Computed values

| Crystal | System | Theory | Remark | ²⁷Al quadrupolar coupling constant [MHz] | EFG asymmetry parameter η | net spin within the atom's Voronoi cell [electrons] | s contribution to the site's PAW-sphere spin magnetisation [electrons] | p contribution to the site's PAW-sphere spin magnetisation [electrons] | Integrated d spin density inside the atomic PAW sphere [electrons] |
|---|---|---|---|---|---|---|---|---|---|
| wurtzite AlN | aluminum-site tungsten (W_Al), charge +2, spin 1/2, about Cs symmetry, nucleus: Al with 4 N at 1.86 to 1.95 Å, 3.21 Å from the atom with the most spin, mean of 2 alike | HSE06 | - | 7.26 | 0.49 | 0.006 | 0.001 | 0.002 | 0.001 |
| corundum (Al2O3) | carbon–fluorine complex (C_O–F_O), charge +1, spin 1, about C1 symmetry, nucleus: Al with 4 O at 1.80 to 1.91 Å, 1 F at 1.97 Å and 1 C at 2.09 Å, 2.09 Å from the atom with the most spin | HSE06 | the ground state is unsure | 9.95 | 0.34 | 0.075 | 0.010 | 0.025 | 0.017 |